First-principles data

compound & symmetry & system & observed & method & remark & calculated energy band gap [eV] \\
\hline
Ga₂Se₃ & P6₁ & - & Ga2Se3 (phase not stated): band gap = 1.9 eV & B1WC & - & 1.90 \\
Cd₅HgS₃Se₂Te & Cm & (001) biaxial strain, ε = -0.8% & - & PBEsol & doubtful: the gap is so narrow that the bands may be crossed or inverted & 0.14 \\
C₈H₅NiS₅ & P2₁ & - & - & HISS & - & 1.50 \\
HgSeSnTe & P6₃mc & at a pressure of 4.5 GPa & - & rev-vdW-DF2 & - & 0.00 \\
Ag₂HfO₆Se & R3 & constrained to the Ag₂HfTeO₆ lattice & - & LDA & - & 0.27 \\
Nb2Pd3Ag & P4mm & - & - & LDA & - & 0.00 \\
AlTiW₆ & R3̄m & - & - & LDA & - & 0.00 \\
FeHfZn₄ & F4̄3m & - & - & LDA & - & 0.56 \\
Ag₂AsCs₄P & Amm2 & (100) biaxial strain, ε = +0.8% & - & revPBE0 & - & 2.40 \\
C₂GeMn₆Si & I4̄2m & +3% (001) biaxial strain, out-of-plane dimension fixed & - & r2SCAN+rVV10 & - & 0.00 \\
Ba₃NbO₉TaZn & P3m1 & - & - & evGW0@r2SCAN & - & 5.06 \\
Pb6S2SeTe3 & C2/m & +1.5% biaxial strain in the (001) plane & - & rMGGAC & - & 1.01 \\
O₃Sn₂Zn & P2₁/m & - & - & r2SCAN0 & - & 2.07 \\
Mo2N & I41/amd & +3.6% shear strain between [110] and [001] & unstrained Mo2N (phase not stated): band gap = 0 eV (a metal, no gap) & vdW-DF & - & 0.00 \\
CaGeO₈Se₂ & R3̄m & constrained to the CaGeS₂O₈ lattice & - & EV93 & - & 2.01 \\
antiperovskite Co₄N & - & - & - & WC & - & 0.00 \\
InCrO2 & C2/m & -1.5% biaxial strain in the (010) plane & - & PBEsol & - & 0.00 \\
tetragonal SrZrO3 & I4/mcm & at 6 GPa & - & r2SCAN & - & 4.34 \\
AsAuC₂Mn₄ & P6̄m2 & - & - & r2SCAN+rVV10 & - & 0.00 \\
cubic Laves phase Cr₂Nb & - & ε_[110] = +2%, uniaxial & - & PBEsol & - & 0.00 \\
C₂N₂Zn & I4̄2d & constrained to the C₂HgN₂ lattice & - & LDA & - & 5.29 \\
NbO₆Pb₂Y & C2/m & +2.4% (001) biaxial strain, out-of-plane dimension fixed & - & LDA & - & 2.09 \\
BiCu₂ScSe₄ & Pmm2 & - & - & LDA & - & 0.46 \\
HgS₃Se₂Zn₄ & Imm2 & - & - & HSE06 & - & 2.03 \\